DFT results

Calculations on the reaction Si3H8* → SiH3SiH2* + SiH3* on Ni/Si-terminated NiSi(111) precovered with 1.7 CH2CHCH2 per nm² (1.16 nm² cell) with r2SCAN+rVV10//rev-vdW-DF2 (remark: the same calculation in rev-vdW-DF2 missed its lab check on clean surfaces' barriers; getting through the layer probably has a higher barrier; the saddle is mainly another motion than the bond's breaking; the top lies below the separated reactants or products) yield an Ea from the adsorbed reactant of -0.13 eV, a reverse activation barrier from the separately adsorbed products of 1.52 eV, an apparent activation energy relative to the gas-phase reactant of -0.75 eV and a TS energy shift, covered minus clean surface, gas-referenced of -0.50 eV.

Calculations on the reaction Ru(EtCp)(dmpd)* → Ru(CH3C(CH2)CHC(CH2)CH2)(EtCp)* + H* on Ru(10-15) precovered with 5.9 O per nm² (1.69 nm² cell, dmpd: 2,4-dimethylpentadienyl) with rev-vdW-DF2 (remark: this method missed its lab check on clean surfaces' barriers; the layer rearranges into a higher form than its reference, and a lower one may exist; the search may have missed a lower arrangement of the layer) yield an Ea from the adsorbed reactant of 0.96 eV and an apparent activation energy relative to the gas-phase reactant of -2.16 eV.